When Mg23La6P in #225 is calculated with r²SCAN, the density of states at the Fermi level is 0.73 per eV per atom.

When Ni2Ge in #59 is calculated with r²SCAN, the density of states at the Fermi level is 0.36 per eV per atom.

When YMgAu in P-62m is calculated with r²SCAN, the density of states at the Fermi level is 0.70 per eV per atom.

We ran r²SCAN on Ag2Au3Al in Cmmm and found that its density of states at the Fermi level is 0.28 per eV per atom.

When Hf2PTe in #194 is calculated with r²SCAN, the density of states at the Fermi level is 0.34 per eV per atom.

When Pt4Sc3Ca in #123 is calculated with r²SCAN, the density of states at the Fermi level is 0.49 per eV per atom.

When La3YP4 in P2/c is calculated with r2SCAN+rVV10, the density of states at the Fermi level is 0.028 per eV per atom.

When ScLa3Te4 in #65 is calculated with r2SCAN+rVV10, the density of states at the Fermi level is 0.71 per eV per atom.

We ran r2SCAN+rVV10 on AlPdBa in #129 and found that its density of states at the Fermi level is 0.62 per eV per atom.

We ran r²SCAN on Ir3Zr2Sc in #123 and found that its density of states at the Fermi level is 0.60 per eV per atom.

We ran r²SCAN on GaMgGe in #166 and found that its density of states at the Fermi level is 0.24 per eV per atom.

We ran r²SCAN on Ir2ZrMg in #225 and found that its density of states at the Fermi level is 0.079 per eV per atom.